Simulation summary

HSE06 hybrid DFT gives a nitrogen monovacancy neighboring a sulfur-for-nitrogen substitution in wurtzite gallium mononitride [P6₃mc] (charge +1, spin 1/2, about C1 symmetry, nucleus: Ga with 2 N at 1.95 Å, 1 S at 2.34 Å and 1 Ga at 2.62 Å, 3.16 Å from the atom with the most spin) (remark: the isotropic part lacks core polarization) an isotropic ⁶⁹Ga hyperfine coupling a of 929 MHz and an axial ⁶⁹Ga hyperfine coupling b (A∥ = a + 2b) of 40.4 MHz.

DD-r2SCAN predicts that Cd on Sn's site in rutile SnO2 [P42/mnm] (net spin 2 μB at charge 0 and 1 μB at charge -1) has a transition level above valence band (0/-1) of 1.38 eV and a transition level below conduction band (0/-1) of 2.61 eV.

DD-PBE0 predicts that H interstitial in amorphous In-W-O (In:W = 14:1) (EF at CBM, ½H₂ as reference state, 156-atom structure no. 6) (remark: a learned potential made the glass; the activation energy is too high, to judge by measurements on In-Ga-Zn oxides) has a lowest formation energy plus long-range migration barrier (charge +1) of 0.21 eV.

r2SCAN meta-GGA predicts that the Co_Ru defect at the Σ9 (221)[11̄0] symmetric tilt GB in CsCl-type RuAl (number of solute atoms per unit GB area = 3.75 nm⁻²) has a shortest Co-Al distance of 2.55 Å, a shortest Co-Ru distance of 2.79 Å, a Bader charge of the Co solute of -0.41 e and an expansion normal to the boundary, relative to the clean one of 0.01 Å.

transition-state theory on HSE06-D3(BJ)//r2SCAN+rVV10 predicts that the etch step (*Si)SiBr3 + Br(g) → *Si• + SiBr4(g) (Br• breaking the last Si-Si back bond; once the site has reacted with 2 HBr) on Si(100) 2×1 with both atoms of every dimer bearing one H (1.18 nm² supercell) (remark: this method missed its lab check on barriers; a barrierless path may exist; its electronic state is in doubt; semilocal DFT tends to lower or remove radicals' barriers; the path was followed in a higher electronic state) has a log10 of the rate constant of crossing the barrier in s⁻¹ (from the adsorbed state, 25 °C) of -2.4, a log10 of the rate constant of crossing the barrier in s⁻¹ (from the adsorbed state, 250 °C) of 3.9 and a log10 of the rate constant of crossing the barrier in s⁻¹ (from the adsorbed state, 600 °C) of 7.2.

PBEsol ΔSCF on r2SCAN+rVV10 geometries gives a surface O atom (bonded to Si, and to Ru of the adsorbate; 0.4 Å below the adsorbate-free surface's top heavy atom) beside the adsorbed product of the step O-Ru(EtCp)* + H2O + H2O → O-Ru(OH)* + EtCpH + H2O (earlier: Ru(EtCp)(dmpd) binds at O-H and loses dmpd as Hdmpd; dmpd = 2,4-dimethylpentadienyl) on α-cristobalite SiO2(101) with 4.9 single silanols per nm² (coverage 0.61 per nm²) (remark: its lab check passed, but had no case like this; the product may have lower forms) a core-level O 1s binding energy (from the vacuum level of the adsorbate-free surface, calibrated to one measured line) of 537.07 eV and a core-level O 1s binding-energy shift (relative to the substrate's own line) of -0.87 eV.

r2SCAN+rVV10 gives a single Mn adatom on Au(111) under 3% of biaxial tension a distance to the nearest Au atom (at the easiest hop's saddle) of 2.51 Å, a height above the clean surface's outermost atom (at the easiest hop's saddle) of 1.73 Å, a Bader charge (at the easiest hop's saddle) of 0.88 e and a magnitude of its Hirshfeld spin moment (at the easiest hop's saddle) of 4.77 μB.

r2SCAN meta-GGA predicts that an O vacancy (charge +2) in amorphous phase of In-Ga-Zn-O with 3:2:1 cation stoichiometry (remark: not checked against measurements; a learned potential made the glass; without the cell's charged background, about 0.2 eV higher per unit of positive charge; with the core hole its sign may differ; some sites aren't minima in HSE06; some sites include a lasting rearrangement of the glass) has an initial-state O 1s binding-energy shift (averaged over the O within 4 Å of the defect, relative to the same atoms without it, mean over 36 sites) of 0.16 eV, an initial-state O 1s binding-energy shift (averaged over the O within 4 Å of the defect, relative to the same atoms without it, lowest of 36 sites) of -0.07 eV and an initial-state O 1s binding-energy shift (averaged over the O within 4 Å of the defect, relative to the same atoms without it, highest of 36 sites) of 0.45 eV.

transition-state theory on RPBE with r2SCAN+rVV10's prefactor predicts that an individual Mg atom on the (100) surface of Ta (remark: the same calculation in r2SCAN+rVV10 missed its lab check on barriers) has a rate per path of hopping in the easiest direction (25 °C) of 760000 s⁻¹, a rate per path of hopping in the easiest direction (100 °C) of 1.9e+07 s⁻¹, a rate per path of hopping in the easiest direction (250 °C) of 7.3e+08 s⁻¹ and a rate per path of hopping in the easiest direction (400 °C) of 5.6e+09 s⁻¹.

DFT (PBEsol) gives Zn diffusion along the Σ13 (320)[001] symmetric tilt grain boundary in fcc Cu (remark: the same calculation in r2SCAN missed its lab check; may depend on the cell's width) a migration barrier of the Zn interstitial or interstitialcy (along [2-30]) of 1.48 eV.

PBEsol on HSE06 geometries predicts that a nitrogen-for-oxygen substitution neighboring a magnesium-for-aluminum substitution in sapphire (aluminium oxide) (charge +1, spin 1/2, about C1 symmetry, nucleus: Al with 5 O at 1.85 to 1.97 Å and 1 N at 1.93 Å, 1.93 Å from the atom with the most spin) (remark: the isotropic part lacks core polarization) has an isotropic ²⁷Al hyperfine coupling a of -20.1 MHz and an axial ²⁷Al hyperfine coupling b (A∥ = a + 2b) of 0.98 MHz.

DD-PBE0 on HSE06 geometries gives hydrogen in an interstitial position neighboring an yttrium-for-titanium substitution in anatase titanium(IV) oxide (charge +1, spin 1/2, about Cs symmetry, nucleus: Y with 6 O at 2.14 to 2.34 Å, part of the defect, 2.34 Å from the atom with the most spin) (remark: a lower, rearranged state exists; the isotropic part lacks core polarization) an isotropic ⁸⁹Y hyperfine coupling a of 4.49 MHz and an axial ⁸⁹Y hyperfine coupling b (A∥ = a + 2b) of -0.42 MHz.

r2SCAN ΔSCF on r2SCAN+rVV10 geometries predicts that a C atom (bonded to 2 H, C and Ga; C-C 1.53 Å, C-Ga 2.00 Å) of intact adsorbed GaEt3 on clean monoclinic ZrO₂(1̄11) slab (coverage = 0.75/nm2) (remark: its lab check passed, but had no case like this) has a core-level C 1s binding energy (from the vacuum level of the adsorbate-free surface, calibrated to one measured line) of 288.57 eV.

RPBE//rev-vdW-DF2 gives SiH2C(CH3)(NCH3)2 adsorbed on Ni/Si-terminated NiSi(010) (axes b < a < c) (remark: the same calculation in rev-vdW-DF2 missed its lab check) a formation energy (against CH4(g), NH3(g), SiH4(g) and H2(g)) of 4.76 eV.

G0W0@ωB97X-D3(BJ)//ωB97X-D3(BJ) predicts that gaseous Rh(EtCp)(CO) (name: carbonyl(ethylcyclopentadienyl)rhodium) (remark: not checked against measurements; a ground state's spin is unsure) has a binding energy of occupied level 1 (counted from the highest, with levels of like energy grouped) of 6.7 eV, a binding energy of occupied level 2 (counted from the highest, with levels of like energy grouped) of 7.8 eV, a binding energy of occupied level 3 (counted from the highest, with levels of like energy grouped) of 8.5 eV, a binding energy of occupied level 4 (counted from the highest, with levels of like energy grouped) of 9.2 eV, a binding energy of occupied level 5 (counted from the highest, with levels of like energy grouped) of 9.6 eV and a binding energy of occupied level 6 (counted from the highest, with levels of like energy grouped) of 10.1 eV.

optB88-vdW on rev-vdW-DF2 geometries gives an ordered monolayer of the sulfonic acid C18H38O3S (R-SO3H → RSO3* + ½ H2, R = octadecyl) on unfunctionalized NiAl(110) (areal density 4.33 nm⁻², 1-molecule supercell) (remark: this kind of calculation missed its lab check; such changes were mostly too negative; noisy by about 0.05 eV) a change in work function on coating of -1.40 eV.

r2SCAN meta-GGA gives C on O's site next to Sn on Hf's site in monoclinic HfO2 [P21/c] (on the O site with 3 Hf neighbours at a mean 2.08 Å, net spin 1 μB at charge +1 and 2 μB at charge 0) (remark: one charge is never the lowest (negative U); the spin is unsure; such energies were too low in their lab check) a vertical photoionization energy (electron release from charge 0) of 4.52 eV.

transition-state theory on r2SCAN+rVV10 gives the reaction Si-O + HBr → Si-Br + H-O of one molecule with one Si-O bond in Hf₂Si₂O₅N₂ glass (for one 1.61 Å Si–O bond selected for low transition-state energy, attacked Si coordinated by 3 O and 1 N, leaving O by 2 Si, Si–O–Si angle 176°) (remark: not checked against measurements; a learned potential made the glass; other bonds change too; the search is unsure in glasses with a metal; includes the molecule's move from another atom, where it may react more easily; the attacked bond doesn't fully break; no tunnelling or back reaction) a log10 of the rate constant in s⁻¹ (once the molecule is beside the bond, 400 °C) of 8.3 and a log10 of the rate constant in s⁻¹ (once the molecule is beside the bond, 900 °C) of 10.2.

r2SCAN meta-GGA gives C-doped cubic BN (F-43m) with 3.12% of the N sites substituted (2.7×10²¹ cm⁻³) (periodically repeated neutral impurity with -43m point symmetry, at the pure host's r2SCAN lattice constants, SOC not included) (remark: the same calculation in HSE06 missed its lab check; another form is close in energy, and other methods may prefer it) a calculated change in the band gap on doping (between the host-like band edges) of -0.243 eV.

r2SCAN + T-matrix and Boltzmann transport gives Co on Al's site in wurtzite AlN [P63mc] (charge +2, no free-carrier scattering, 1e20 defects/cm³, averaged over directions) (remark: this method missed its lab check on dopants that give free carriers; the defect's scattering is probably a little low) a lattice thermal conductivity at 200 K of 288 W/(m K), a lattice thermal conductivity at 400 K of 133 W/(m K) and a lattice thermal conductivity at 600 K of 91.2 W/(m K).

HSE06 on r2SCAN geometries predicts that diamond (Fd-3m) with 3.12% of the C atoms replaced by Sb (5.5×10²¹ cm⁻³) (neutral dopants in a periodic supercell, undoped r2SCAN lattice parameters, without SOC) (remark: not checked against measurements) has a number of free electrons per dopant of 1 and a calculated band gap of the undoped host of 5.296 eV.

r2SCAN meta-GGA gives B on Si's site next to C on Si's site in 3C-SiC [F-43m] (3C polytype, charge +1, Cs symmetry) (remark: the structure may be metastable in r2SCAN) a bond length C-C (the shortest at the defect) of 1.500 Å, a mean distance from B to 3 C neighbours (for the defect's B) of 1.637 Å and a net spin moment of 0 μB.

r2SCAN+rVV10 gives the reaction CoCp(CO)2 → Co(C5H5)(CO)* + CO* (dissociative adsorption) on adsorbate-free Nb(110) (1.23 nm² supercell) a zero-point correction to the activation barrier (from the adsorbed state) of -0.01 eV, a zero-point correction to the transition-state energy (relative to the separated reactants) of -0.07 eV, a zero-point correction to the adsorption energy before reaction of -0.06 eV and a zero-point correction to the reaction energy (from the separated reactants to the product) of -0.07 eV.

r2SCAN meta-GGA gives a beryllium-for-ruthenium substitution in RuTi [Pm3̄m] (chemical-potential range limited by precipitation of the pure elements or by vacancies forming spontaneously, without other compounds as competing phases) (remark: not checked against measurements) a solution energy (Ru-rich, Be from bulk Be) of 1.58 eV and a solution energy (Ti-rich, Be from bulk Be) of -0.12 eV.

HSE06 (partly with r2SCAN force constants) + T-matrix gives a phosphorus-for-oxygen substitution in zincite (zinc monoxide) (charge state q = 0, spin S = 1/2) (remark: not checked against measurements; leaves out scattering by the defect's spin or reorientation; the change in the bonds probably reaches beyond the atoms calculated) a lowest resonant phonon-scattering frequency (sharp or broad, from the scattering phase shifts) of 2.4 THz.

HSE06 hybrid DFT predicts that Hf on Ga's site next to Mg on Ga's site in β-Ga2O3 [C2/m] (charge +1, spin 1/2, on the Ga site with 6 O at a mean 2.00 Å and the Ga site with 6 O at a mean 2.00 Å, about C1 symmetry, nucleus: O with 3 Ga at 1.84 to 1.96 Å, 3.03 Å from the atom with the most spin) has a principal ¹⁷O hyperfine value (smallest in size) of -0.01 MHz, a principal ¹⁷O hyperfine value (middle in size) of 0.11 MHz, a principal ¹⁷O hyperfine value (largest in size) of -12.7 MHz and a core-polarization part of the isotropic ¹⁷O hyperfine coupling of 3.34 MHz.

r2SCAN with HSE06 band edges predicts that nickel in an interstitial position in C-type dysprosium(III) oxide (atoms exchanged with reservoirs of the pure elements) (remark: a lower state may be missing; the guest's 4f shell is frozen; not checked against measurements) has a formation energy with Fermi level in mid gap of 2.27 eV and a most stable charge with Fermi level in mid gap of 2 e.

r2SCAN+rVV10 gives the AbBcA BaCcB to AbBcA CbAaC sliding transition in a bilayer of α-In₂Se₃-type In₂Te₃ with the fourfold sides outward (stacking sequence read from the bottom up, capital letters denote anions) (remark: not checked against measurements; a layer's own planes slip at some shifts, so it may keep its form only by symmetry) an energy of a shear domain wall (Frenkel-Kontorova model) of 0.700 eV/nm, an energy of a tensile domain wall (Frenkel-Kontorova model) of 1.264 eV/nm and a width of a tensile domain wall (Frenkel-Kontorova model) of 6.02 nm.

r2SCAN meta-GGA predicts that an O atom (bonded to 1 In and 2 Ga; 3.47 Å from the defect) at an O vacancy (charge +2; the missing O was bonded to 1 In and 2 Ga; nearest metals Ga at 1.9 Å, Ga at 2.3 Å, In at 2.5 Å, In at 3.0 Å and Ga at 3.2 Å) in amorphous phase of In-Ga-Zn-O with 2:3:1 cation stoichiometry (remark: such values missed their lab check; a learned potential made the glass) has a quadrupole coupling C_Q of ¹⁷O of 4.03 MHz and a field-gradient asymmetry η of 0.72.

LAK on r2SCAN geometries predicts that an O atom (bonded to 4 Zn; 3.74 Å from the defect) at interstitial H (charge -1; as a hydroxyl; nearest metals Zn at 2.3 Å, In at 2.5 Å, Zn at 2.5 Å, Zn at 2.7 Å and In at 3.0 Å) in a-InZnO (In:Zn = 1:1) (remark: such values missed their lab check; a learned potential made the glass; it may ionize in a larger cell; metals trap two of the electrons, and in HSE06 such forms are almost never as stable as charge +1; includes a lasting rearrangement of the glass) has a quadrupole coupling C_Q of ¹⁷O of -2.35 MHz.

DD-RSH-CAM gives carbon in an interstitial position in ordered AlSb₀.₁₂₅As₀.₈₇₅ [F4̄3m] (ordered phase of the alloy) (remark: a charge may not be stable; a lower state may be missing; this method missed its lab check) a lowest stable charge of -2 e.

ωB97X-D3(BJ) predicts that the gas-phase abstraction Ir(EtCp)(CO)2 + Cl → Ir(cyclo[C(CHCH3)CHCHCHCH])(CO)2 + HCl has a C-H distance (reacting bond in the first reactant) of 1.10 Å, a C-H Mayer bond order (reacting bond in the first reactant) of 0.94, a Hirshfeld charge on the Ir in the first reactant of 0.04 e and a Hirshfeld charge on the C at the reaction site in the first reactant of -0.07 e.